Computed values

Within PBEsol on HSE06 geometries, the S_O–Ba_Hf center in monoclinic hafnium oxide (charge +1, spin 1/2, on the O site with 3 Hf at a mean 2.08 Å, about C1 symmetry, nucleus: Ba with 7 O at 2.34 to 3.36 Å and 1 S at 2.84 Å, part of the defect, 2.84 Å from the atom with the most spin) (remark: this charge is never the stable one; the isotropic part lacks core polarization) is found to have an isotropic ¹³⁷Ba hyperfine coupling a of 7.53 MHz and an anisotropic ¹³⁷Ba hyperfine parameter b (A∥ = a + 2b) of 17.2 MHz.